Simulation summary

- calcium tin oxide Ca2SnO4 [#55]: r2SCAN mean electron mass 0.38 electron masses